First-principles data

r2SCAN+rVV10 predicts that a (01-12)-oriented surface of La8IrSe4S3 (space group R-3m, no. 166) (La4Se2S2-terminated, with La4IrSe2S beneath and, on the other side, La4IrSe2S-terminated, with La4Se2S2 beneath) has a mean specific surface energy of 0.80 J m⁻² and a mean direction-averaged surface stress (tensile positive) of 1.2 N/m.
r2SCAN gives Sr3Fe2O8 (space group C2/m, no. 12) a magnetization M of 0.00 μB per atom.
DD-RSH-CAM predicts that the H interstitial (H_{i}) in β-sodium metagallate has a (+1/-1) charge transition level above the VBM of 5.98 eV and a (+1/-1) charge transition level below the CBM of 0.97 eV.
r2SCAN gives a neutral vacant Ba site (Va_{Ba}) in Ba2IrO5 (space group Pnma, no. 62) (4c site (0.02, 0.25, 0.21), under Ba-rich conditions) a formation energy of 7.97 eV.
HSE06 gives a substitutional Cl impurity at the O site (Cl_{O}) in beta-caesium sulphate (crystallographic site 4c, frac. coords. [0.44, 0.25, 0.59]) a (+1/0) charge transition level above the VBM of 3.25 eV, a (+1/0) charge transition level below the CBM of 3.77 eV, a (0/-1) charge transition level above the VBM of 3.55 eV and a (0/-1) charge transition level below the CBM of 3.47 eV.
HSE06 predicts that a (2 1 1)-oriented surface of NaPrTe2 (space group Fd-3m, no. 227) (terminated by a half-occupied layer of NaPrTe2, with NaPrTe2 beneath, from the bulk band edges) (remark: 4f levels left out) has a CBM depth below vacuum of 3.50 eV.
r2SCAN+rVV10 with HSE06 band edges predicts that a substitutional Al impurity at the Ge site (Al_{Ge}) in AgInGeTe4 (space group I-4, no. 82) has a (0/-1) charge transition level above the VBM of 0.03 eV and a (0/-1) charge transition level below the CBM of 1.32 eV.
r2SCAN predicts that the (110) surface of Cu7Ge (space group Fm-3m) (ending in Cu3Ge over 4 Cu) has a workfunction of 4.46 eV.
r2SCAN+rVV10 gives the (201) surface of bismuthinite (Bi2S3) (space group Pnma) (ending in S over 2 Bi) a specific surface energy of 0.41 J m⁻².
HSE06 predicts that a substitutional Cl impurity at the O site (Cl_{O}) in gallium orthoniobate (space group C2/m, no. 12) (Wyckoff site 4i, x = 0.14, y = 0, z = 0.02) (remark: further charges may be stable) has a (+1/0) charge transition level above the VBM of 3.93 eV and a (+1/0) charge transition level below the CBM of 1.19 eV.
r2SCAN with HSE06 band edges gives a substitutional Li impurity at the Mg site (Li_{Mg}) in SrMg3TiN4 (space group I4_1/a, no. 88) (16f position, fractional coordinates 0.02, 0.41, 0.56, synthesis conditions most favouring the defect) (remark: further charges may be stable) an E_form at the VBM (q = +1) of 2.65 eV, an E_form at the VBM (q = 0) of 1.82 eV and an E_form at the VBM (q = -1) of 2.34 eV.
HSE06 gives a (1 1 0)-oriented surface of CaNb2O4 (space group Pbcm, no. 57) (terminated by 2 Nb, with 4 O and Ca beneath, from the bulk band edges) a VBM depth below vacuum of 3.92 eV.
HSE06 gives Zn on the Y site (Zn_{Y}) in Y2ZnO4 (space group C2/m, no. 12) (Wyckoff site 4i, x = 0.11, y = 0, z = 0.45) a (+1/-1) charge transition level above the VBM of 1.09 eV and a (+1/-1) charge transition level below the CBM of 3.54 eV.
r2SCAN with HSE06 band edges gives a substitutional Al impurity at the Be site (Al_{Be}) in CdBe2Se3 (space group Fdd2, no. 43) (Wyckoff 8a (0, 0, 0.5), at the chemical potential limit that most favors the defect) a defect formation energy E^f for a mid-gap Fermi level of 0.11 eV.
r2SCAN gives the (001) surface of La2CoIrO6 (space group P21/c) (ending in 2 O over CoIr) a workfunction of 4.92 eV.
r2SCAN predicts that a (0001)-oriented surface of HfZrN (space group P3m1, no. 156) (Zr-terminated, with N beneath) has a workfunction of 4.21 eV.
HSE06 predicts that the (102) surface of BaLa2MnS5 (space group I4/mcm) (ending in La over S, from the bulk band edges) has a CBM depth below vacuum of 3.07 eV.
r2SCAN with HSE06 band edges gives a substitutional K impurity at the Ba site (K_{Ba}) in BaLa2PdO5 (space group P4/mbm, no. 127) (remark: further charges may be stable) a number of unpaired electrons in the 0 charge state of 1 and a number of unpaired electrons in the -1 charge state of 0.00.
r2SCAN predicts that a (0 1 1)-oriented surface of BaPdSi2 (space group Pmmn, no. 59) (Ba-terminated, with Si beneath) has an outward shift δz of outer Ba atoms with respect to mid-slab of -0.11 Å.
r2SCAN gives the (10-1) surface of Ba2LaAg5S6 (space group C2/m) (ending in Ag over AgS) an average surface stress (f_xx + f_yy)/2 (positive in tension) of -0.4 N/m.
r2SCAN+rVV10 with HSE06 band edges gives Sc on the Sr site (Sc_{Sr}) in Sr3ScP3 (space group P2_1/c, no. 14) (reduced coordinates (0.31, 0.74, 0.79), position 4e) (remark: further charges may be stable) a zero-phonon line for hole capture in charge state 0 of 1.84 eV, an E_rel (h⁺ capture at q = 0) of 0.23 eV, an average phonon energy ⟨ħω⟩ for hole trapping at a defect of charge 0 of 33 meV, a Huang–Rhys factor S (lower bound, hole capture, q = 0) of 7.0, a classical hole capture barrier from the configuration coordinate diagram (initial charge 0) of 2.81 eV and a luminescence peak if a centre of charge 0 captures a hole radiatively of 1.61 eV.
r2SCAN gives the (111) surface of LaV2Al20 (space group Fd-3m) (ending in La over 3 Al) a workfunction of 3.57 eV.
r2SCAN+rVV10 predicts that a (0 1 0)-oriented surface of Ba2TiSe4 (space group P2_1/m, no. 11) (Se-terminated, with Ba2TiSe2 beneath) has a height of occupied surface states above the valence-band maximum (VBM) of 0.10 eV and an average surface stress (f_xx + f_yy)/2 (positive in tension) of 0.1 N/m.
HSE06 predicts that F on Se's site in defect chalcopyrite ZnGa2Se4 (space group I-4) has a (+1/-1) charge transition level above the VBM of 1.85 eV and a (+1/-1) charge transition level below the CBM of 0.66 eV.
r2SCAN+rVV10 predicts that a (1 3 0)-oriented surface of BaLaAgSe2S (space group Cmcm, no. 63) (Ag-terminated, with BaS beneath, from the bulk band edges) has a CBM depth below vacuum of 2.72 eV.
r2SCAN predicts that a (1 3 1)-oriented surface of NbWB3 (space group Cmcm, no. 63) (B-terminated, with B and W beneath) has a specific surface energy of 2.15 J m⁻².
HSE06 predicts that a vacant Ta site (Va_{Ta}) in magnesium ditantalate (space group P4_2/mnm, no. 136) (remark: further charges may be stable) has a (0/-5) charge transition level above the VBM of 1.62 eV and a (0/-5) charge transition level below the CBM of 2.78 eV.
r2SCAN gives the As-Sc pair (As_{N}–Sc_{Ga}) in hexagonal gallium mononitride an E_rel (lowest found at r = 3.23 Å, q = 0, zero at the nearest pair) of -0.60 eV, an E_rel (lowest found at r = 3.73 Å, q = 0, zero at the nearest pair) of -0.27 eV, an E_rel (lowest found at r = 3.74 Å, q = 0, zero at the nearest pair) of -0.21 eV and an E_rel (lowest found at r = 4.54 Å, q = 0, zero at the nearest pair) of -0.09 eV.
r2SCAN gives the (11-21) surface of GdRh3B2 (space group P6/mmm) (ending in half a plane of Rh over GdRh2B2) a specific surface energy of 1.88 J m⁻².
r2SCAN with HSE06 band edges predicts that a vacant N site (Va_{N}) in Zn2AlO2N (space group Cmc2_1, no. 36) (remark: further charges may be stable) has a zero-phonon transition energy for electron capture by the q = +3 defect of 2.20 eV, a relaxation energy for electron capture in charge state +3 of 1.05 eV, an average phonon energy for electron capture in charge state +3 of 33 meV, a lower limit on the Huang–Rhys factor for electron capture by a center of charge +3 of 31.6, a configuration-coordinate crossing-point barrier for electron capture by the +3 charge state of 0.31 eV and a peak emission energy E_em for electron capture at charge +3 (if radiative) of 1.15 eV.
HSE06 gives a substitutional F impurity at the O site (F_{O}) in Sn3GeO8 (space group Immm, no. 71) (lattice site 8m, reduced coordinates (0.27, 0, 0.19)) a (+1/0) charge transition level above the VBM of 2.87 eV and a (+1/0) charge transition level below the CBM of 0.02 eV.
HSE06 gives a (1 1 1)-oriented surface of sulvanite-type copper tantalum telluride (terminated by 3 Cu, with 3 Te beneath, from the bulk band edges) a CBM depth below vacuum of 4.32 eV.